DFT results

With r2SCAN+rVV10, we obtain for Gd₃NTe₃ [Cmce, No. 64] (remark: with spin-orbit coupling) an energy above competing phases of 31 meV/atom.